Simulation summary

Q: What does DFT-HSE06 give for a Ga dangling bond (backed by three As) with Ge in place of the Ga near the interface of Al2O3 on In0.5Ga0.5As(110) (0.8 Å into the In0.5Ga0.5As from interface 2, lower (110) face of In0.5Ga0.5As against Al2O3) (remark: one site in one model; shallow levels aren't counted)?
A: The stable charge state at the VBM of In0.5Ga0.5As is 2 e and the equilibrium charge state with E_F at the conduction band edge of In0.5Ga0.5As is 0.00 e.